First-principles data

HSE06+D3 predicts that an atomically thin sheet of Bi₂Po₃ (2L, θ = 180°, Po aligned over a deeper Po atom) has an ionization energy of 4.88 eV.
r2SCAN gives Ag₂AlLaPb [I4mm] (superlattice with a 1 + 1 repeat) a ρ of 8.266 g/cm^3, a nearest-neighbor distance averaged over all atoms of 2.790 Å, a cell parameter a of 4.567 Å, a c-axis length of 11.34 Å, an average bond length from Al to its 5 closest atoms of 2.612 Å and an average bond length from Pb to its 5 closest atoms of 2.840 Å.